Calculated properties

Task: estimate the ωB97M-V//ωB97X-D3(BJ) result for the reactant complex of the gas-phase reaction HfCp2Cl2 + Si(NH2)4 → Hf(NH2)Cp2Cl + SiCl(NH2)3 (singlet; second reactant: a molecular model of an amino group; surface modeled: silicon nitride) (remark: not checked against measurements).
Answer: enthalpy relative to the separated reactants at 298 K -31.9 kJ mol⁻¹

Q: What does PW6B95-D3(BJ)//ωB97X-D3(BJ) give for the post-abstraction complex for CrO2Cl2 + SiH3 → CrO2Cl + SiH3Cl (gas phase) (doublet state) (remark: not checked against measurements)?
A: The enthalpy relative to the separated reactants at 298 K is -254.0 kJ mol⁻¹.

Task: estimate the PBE0-D3(BJ)//ωB97X-D3(BJ) result for the reactant complex of the gas-phase abstraction Co(tmeda)Cl2 + O → Co(CH3N(CH2)CH2CH2N(CH3)CH3)Cl2 + OH (quartet; tmeda: tetramethylethylenediamine) (remark: not checked against measurements).
Answer: enthalpy relative to the separated reactants at 298 K -124.9 kJ mol⁻¹

Task: estimate the r2SCAN-D4//ωB97X-D3(BJ) result for the entrance complex for the Ga(C2H4)(C2H5)2 + NH3 abstraction channel of the gas-phase Ga(C2H5)3 + NH2 reaction (doublet state) (remark: not checked against measurements).
Answer: enthalpy relative to the separated reactants at 298 K -132.2 kJ mol⁻¹

Task: estimate the PW6B95-D3(BJ)//ωB97X-D3(BJ) result for the product-complex minimum on the gas-phase potential energy surface for the protolysis Pt(NH2)F5 + NH3 → Pt(NH2)2F4 + HF (spin triplet) (remark: not checked against measurements; strong spin-orbit coupling is left out).
Answer: enthalpy relative to the separated reactants at 298 K -178.5 kJ mol⁻¹

Q: What does PBE0-D3(BJ)//ωB97X-D3(BJ) give for the pre-reaction complex for the gas-phase abstraction reaction RhH(CO)4 + F → Rh(CO)4 + HF (doublet state) (remark: not checked against measurements)?
A: The enthalpy relative to the separated reactants at 298 K is -143.3 kJ mol⁻¹.

Task: estimate the PW6B95-D3(BJ)//ωB97X-D3(BJ) result for the reactant complex of the gas-phase protolysis WH2Cp2 + CH3CH(CH3)OH → WH(CH3CH(CH3)O)Cp2 + H2 (singlet) (remark: not checked against measurements).
Answer: enthalpy relative to the separated reactants at 298 K -30.8 kJ mol⁻¹

Q: What does PW6B95-D3(BJ)//ωB97X-D3(BJ) give for the reactant complex of the gas-phase protolysis SiF3OH + H2O → SiF2(OH)2 + HF (singlet) (remark: not checked against measurements)?
A: The enthalpy relative to the separated reactants at 298 K is -27.8 kJ mol⁻¹.